Computed values

r2SCAN+D3(BJ) gives W₃VS₈ (P-6m2, no. 187) an average DOS within approximately ±0.4 eV of the Fermi level of 0.102 states/eV per atom, a spin polarisation of the electronic states near the Fermi level of -50.36 % and a highest spin moment of any atom of 0.991 μ_B.